Computed values

C2H6 on the Si-terminated (10-12) surface of NbSi2 by detailed balance with unit sticking on r²SCAN+rVV10//rev-vdW-DF2 (remark: the same calculation in rev-vdW-DF2 missed its lab check on binding energies) → log10 k_des (s⁻¹) at 200 °C 11.9, log10 k_des (s⁻¹) at 300 °C 12.1, log10 k_des (s⁻¹) at 400 °C 12.2
BH2Cl(ads) on Rh(111) by detailed balance with unit sticking on optB88-vdW//rev-vdW-DF2 (remark: the same calculation in rev-vdW-DF2 missed its lab check on binding energies; some starts fell apart, so it may be short-lived) → log10 k_des (s⁻¹) at 200 °C -5.5, log10 k_des (s⁻¹) at 300 °C -1.7, log10 k_des (s⁻¹) at 400 °C 1.0